Simulation summary

The band of the skeletal bend at W bonded to five F and two O (mixed with the skeletal bend at Hf bonded to F and six O; one mode per cell) at the reacting site after the step O-H* + WF6 → O-WF5* + HF on hydroxylated monoclinic HfO2(-111), with 2.3 terminal OH and 2.3 bridging OH per nm² (1.3 nm² cell) was studied in GGA-PBEsol (remark: not checked against measurements; other bonds also changed, which the equation doesn't show; the product may have lower forms; less sure, as it couples to atoms that were held), where its infrared intensity (per cell, field normal to the surface) equals 15 km/mol. The band of the Si-O stretch of OH bonded to Si (mixed with the motion of the slab's own bonds; 3 modes per cell) at the reacting site after the step Hf-O-H* + ZnEt2 → Hf-O-ZnEt* + C2H6 (earlier: HfCl4 binds at O-H and loses Cl as HCl, then H2O replaces the grafted group's Cl with OH, releasing HCl (three times)) on low-cristobalite SiO2(101) (single-silanol coverage: 4.9 nm⁻²) (in-plane cell area of 1.6 nm²) was studied in r2SCAN+rVV10 (remark: such values missed their lab check in r2SCAN+rVV10; the product may have lower forms), where its harmonic wavenumber of the band's lowest mode equals 932 cm-1, its harmonic wavenumber of the band's highest mode equals 974 cm-1, its harmonic wavenumber (as seen by a field normal to the surface) equals 952 cm-1 and its harmonic wavenumber (as seen by a field parallel to the surface) equals 944 cm-1. Within PBE0-D3(BJ)//ωB97X-D3(BJ), the gas-phase ion-pair formation e⁻ + W(vtms)(CO)4 → W(vtms)(CO)3⁻ (rearranged) + CO⁺ + e⁻ (vtms: vinyltrimethylsilane) (remark: not checked against measurements) is found to have a thermochemical threshold energy at 0 K of 14.06 eV. Within GGA-PBEsol, a single Os adatom on monolayer 1T-ZrS2 (remark: the same calculation in r2SCAN+rVV10 missed its lab check on metal adatoms) is found to have an adsorption energy from the free atom (negative if bound) of -6.582 eV. In substituting for As near the interface between HfO2 and In-terminated InAs(001) (8.2 Å deep in InAs, measured from interface 1 (upper cation-terminated (001) face of InAs against HfO2), 4 In neighbours) was studied in r²SCAN (remark: one site in one model; one charge is only metastable; includes a wider rearrangement of the stack; its depth differs with its charge; the same calculation in HSE06 missed its lab check), where its transition level above valence band of InAs (+4/+3) equals -0.30 eV. the aqueous equilibrium [Sn(C2H6O7P2)(OH)(H2O)]⁻ ⇌ [Sn(C2H4O7P2)(H2O)2]²⁻ + H⁺ (ligand, in any protonation state: 1-hydroxyethane-1,1-diphosphonate) was studied in PBE0-D3(BJ)/SMD//B3LYP-D4 with no outer waters and a literature proton hydration energy (remark: the same calculation in ωB97M-V/SMD missed its lab check; the method's mean absolute error on like measurements is 4.1 log units), where its pKa at 25 °C equals 9.6. the reaction Si3H8* → SiH3SiH2* + SiH3* on Ni-terminated δ-Ni2Si(100) (axes b < a < c) precovered with 5.7 CO per nm² (1.05 nm² cell) was studied in harmonic transition-state theory on rev-vdW-DF2 (remark: this method missed its lab check on clean surfaces' barriers; the layer rearranges into a higher form than its reference, and a lower one may exist; the barrier may be too high, as the path starts above the reactants' lowest state), where its log10 of the backward rate constant in s⁻¹ (300 °C, per site at unit coverages) equals -7.0. Within rev-vdW-DF2//r2SCAN+rVV10, the reaction O-H* + Ti(NMe2)4 → O-Ti(NMe2)3* + HNMe2 (first ligand exchange) on GaN(0001) with OH on 75% and H2O on 25% of the top-layer Ga atoms (A = 1.05 nm² per surface cell) (remark: not checked against measurements; includes a rearrangement after desorption; other bonds change too; the polar slab has an unscreened field) is found to have a desorption energy of the gaseous product of -0.96 eV. A nearest-neighbor Si_Ga–O_As pair in GaAs (charge -1, spin 1/2, about Cs symmetry, nucleus: Ga with 3 As at 2.53 to 2.69 Å and 1 Ga at 2.84 Å, with the most spin, mean of 2 alike) was studied in r2SCAN on HSE06 geometries (remark: this charge is never the stable one), where its net spin on the atom (in its Voronoi cell) equals 0.187 electrons. h-BN monolayer (free-standing) with a four-atom hole from one N and its three neighbours, 6 rim atoms each holding one H, plus one Br atom (where the atom lands) was studied in r2SCAN+rVV10, where its net spin moment equals 1 μB. an intermediate formed when Nb(CH3)Cl4 undergoes gas-phase ligand exchange with Al(CH3)3 to yield Nb(CH3)2Cl3 and Al(CH3)2Cl (singlet, with both the reactant and the product bonds) was studied in ωB97X-D3(BJ), where its Nb-Cl distance (bond that the reaction breaks) equals 2.66 Å, its Nb-Cl Mayer bond order (bond that the reaction breaks) equals 0.48, its Al-C distance (bond that the reaction breaks) equals 2.19 Å, its Al-C Mayer bond order (bond that the reaction breaks) equals 0.40, its Nb-C distance (bond that the reaction forms) equals 2.31 Å and its Nb-C Mayer bond order (bond that the reaction forms) equals 0.80. Ag impurity at the (11-24) symmetric tilt boundary with [1-100] tilt axis in hexagonal close-packed Ru (solute coverage of one atom per 0.65 nm²) was studied in RPBE (remark: only its sign in r2SCAN was checked against measurements), where its Rice-Wang change in the work of separation per solute atom (negative if embrittling) (solute at its most stable site on either fracture surface) equals -1.50 eV.